Computed values

DFT (r2SCAN) run on V2PdAsS4 (P-3m1) finished: volume = 16.6 Å3/atom
hybrid DFT (HSE06) run on orthorhombic perovskite BiInO3 (Pna2_1), +1.5% (010) biaxial strain (remark: doubtful: two programs disagree under PBEsol) finished: longest Bi–neighbour distance in the first coordination sphere = 3.031 Å
DFT-PBEsol run on Mg4SSe2Te (R3m) finished: lowest optical phonon frequency at Γ (imaginary shown as negative) = 31.60 cm⁻¹, mean clamped-ion dielectric constant = 4.924, direction-averaged n(0) = 2.219
DFT (r2SCAN) run on CoNi2Ga3 (P4/mmm), at p = 2 GPa finished: volume = 11.7 Å3/atom
PET-OMat-S (machine-learned potential) run on TiNbGe (I4/mmm) (remark: without LO-TO splitting) finished: highest-frequency Γ mode without LO–TO splitting = 301 cm⁻¹
WC run on MgPd4Zn2Ga (P4/mmm) finished: electronic density of states near the Fermi level (within about 0.2 eV) = 0.297 states/eV per atom
rSCAN run on Si5C3 (I-42m) (remark: doubtful: it includes the strain energy of another functional's geometry) finished: heat of formation = 0.07 eV/atom
DFT-PBEsol run on MgGa2Te4 (I-4) finished: mean clamped-ion dielectric constant = 9.280, direction-averaged n(0) = 3.046
HSE06+D3(BJ) run on Hf2SnS4Se2 (Cm) finished: computed E_g = 1.07 eV
DFT (r2SCAN) run on Zr3NbAl2C2 (P3m1) finished: volume = 16.6 Å3/atom
DFT (LDA) run on Zn2InGa3O8 (R-3m) (remark: doubtful: it includes the strain energy of another functional's geometry) finished: heat of formation = -2.17 eV/atom
hybrid DFT (HSE06) run on Rh2AgIn (P4/mmm) finished: bulk modulus K = 155 GPa